[DFT (PBEsol)] ordered NiAs0.5Sb0.5(11-20) slab in P-6m2, 5.6 Å thick: E_surf = 1.21 J m⁻²
[PET-MAD-S 1.6+D3(BJ) (machine-learned potential)] ordered Cd0.5Zn0.5S(11-20) slab in R3m, 11.8 Å thick: E_surf = 0.56 J m⁻²
[PBEsol+D3] Ga2NP(11-20) slab in P3m1, 7.1 Å thick (remark: doubtful: it includes the strain energy of another functional's geometry): E_surf = 0.67 J m⁻²
[revPBE] MnP-type NiSi(100) slab in Pnma, 5.1 Å thick (remark: doubtful: it includes the strain energy of another functional's geometry): E_surf = 2.06 J m⁻²
[MACE-MPA-0 (machine-learned potential)] CdZn2Mg3Te6(10-10) slab in P31m, 20.1 Å thick: E_surf = 0.21 J m⁻²
[DFT (PBEsol)] ordered PbS0.25Se0.75(110) slab in P4/mmm, 15.1 Å thick: E_surf = 0.26 J m⁻²
[r2SCAN+D4] ZnBe3STeSe2(010) slab in Cm, 11.4 Å thick: E_surf = 0.84 J m⁻²
[PET-OMAD-S (machine-learned potential)] Pb3S2Se(110) slab in I4/mmm, 11.9 Å thick: E_surf = 0.20 J m⁻²